First-principles data

- NbVCu2Ge4 (space group P4mm): HSE06 density of states within about 0.4 eV of the Fermi level 0.181 states/eV per atom
- Cs2SiH2F4 (space group #12), (010) surface plane, 11.8 Å thick film: HSE06 theoretical band gap 5.17 eV
- RbBrF6 (space group #166), (11-20) surface plane, 3.9 Å thick film: TASK theoretical smallest direct gap 4.681 eV
- Mg2Pt9Ga (space group #123), neutral v_Pt (site 4 of 4), 24-atom host supercell: PBEsol density of states within about 0.4 eV of the Fermi level 0.700 states/eV per atom